Computed values

According to rev-vdW-DF2, adsorbed AlClF2 on Al-terminated Al3Ta(110) (remark: this method missed its lab check) has a binding energy to the surface (negative if bound) of -2.43 eV and a formation energy referenced to solid Al and gas-phase HCl, HF and H2 of -5.92 eV.
At the RPBE//r2SCAN+rVV10 level, the reaction Mg(NH2)* + Cl* + NH3(g) → Mg(NH2)2* + HCl(g) at a top Mg atom (originally bonded to 5 Cl) on MgCl2(10-14) (1.56 nm² cell) (remark: not checked against measurements) shows a reaction energy of the ligand's uptake of 0.99 eV.
According to r2SCAN+rVV10, the reaction hexyne → C6H9* + H* (by C-H scission; hexyne = 3-hexyne) on bare Mo(110) slab (1.12 nm² of surface per supercell) (remark: not checked against measurements) has an energy of the adsorbed products relative to the separated reactants, with surface annealing of -4.54 eV.
According to RPBE on r2SCAN geometries, vacancy-mediated Ni diffusion in TiAlN2 (I41/amd) (ordered alloy, substitutional on the N site, paired with a N vacancy) (remark: not checked against measurements) has a solute–vacancy binding energy (positive = attractive) of 0.86 eV.